In4SbSe3 [I4/mmm] by r²SCAN+rVV10 => net magnetic moment 0.00 μB/atom
TiNi6Pt4ZnAl8 [P4mm] by r2SCAN => net magnetic moment 0.00 μB/atom
PdNiV6 [Pm-3] by r2SCAN => net magnetic moment 0.00 μB/atom
Li2TaNbO6 [R3] by r2SCAN => net magnetic moment 0.00 μB/atom
Hf6CsTe2 [Cmce] by r²SCAN+rVV10 (remark: the magnetic order is undecided) => net magnetic moment 0.04 μB/atom
NiIrGe2 [C2/m] by r2SCAN => net magnetic moment 0.00 μB/atom
Zr2Si2TeSe [P4mm] by r²SCAN+rVV10 => net magnetic moment 0.00 μB/atom
Ca6N2Te3 [R-3c] by HSEsol => net magnetic moment 0.00 μB/atom